We ran PBEsol on r2SCAN+rVV10 geometries on a freestanding (010)-oriented nonpolar Pbcn Hf0.5Zr0.5O2 thin film with a thickness of 6 cation layers (indices in the a, b, c = 4.9, 5.7, 5.2 Å setting, Hf/Zr alternating plane by plane, after adsorption of 2 H2O per side per 26 Å² cell) (remark: the same calculation in r2SCAN+rVV10 missed its lab check; the bare film is only metastable; it may have no barrier to the lower form; only metastable) and found that its total-energy change on adsorption per H2O added to the pristine slab (negative if stabilizing) is -1.216 eV.